Computed values

- Co2GaGe (space group Fm-3m), +3% biaxial strain in the (001) plane: rev-vdW-DF2 cell volume per atom 12.4 Å³ per atom
- ScInN2 (space group Pmmn), -1% strain applied along the [001] axis: OFR2 cell volume per atom 11.9 Å³ per atom
- Ba2SrO3 (space group Cmcm), at 6 GPa: DFT-LDA cell volume per atom 17.3 Å³ per atom
- Cu2GeS2Te (space group Cm): GGA-PBEsol cell volume per atom 20.4 Å³ per atom
- A15 V3As: BEEF-vdW cell volume per atom 13.2 Å³ per atom
- ScTiAg (space group P4/nmm): HSE cell volume per atom 19.3 Å³ per atom
- Au2AgZn (space group P4/mmm): BLYP cell volume per atom 18.2 Å³ per atom
- MgVGe (space group P4/nmm): GGA-PBEsol cell volume per atom 16.4 Å³ per atom
- CdB2TiO6 (space group R-3): r2SCAN+rVV10 cell volume per atom 10.0 Å³ per atom
- La6Zn4AlGa (space group I4/mmm): r²SCAN cell volume per atom 26.7 Å³ per atom
- Al2PAs (space group P21/m): r²SCAN cell volume per atom 22.4 Å³ per atom
- TaTiVCu (space group Ama2): GGA-PBEsol cell volume per atom 14.6 Å³ per atom